Calculated properties

With r²SCAN, we obtain for CaHf3C2N2 (R-3m) a net magnetic moment of 0.00 μB/atom.

Calculations on the (013) face of Hf8O15 (Imm2) with r²SCAN yield a surface energy of 1.34 J/m2.

Calculations on Zn7(CN2)6(OH)F (Cm) with r2SCAN+rVV10 yield a volume of 12.7 Å³/atom.

Calculations on LiDy2Rh (Fm-3m) with GGA-PBEsol yield a formation energy of -0.46 eV/atom.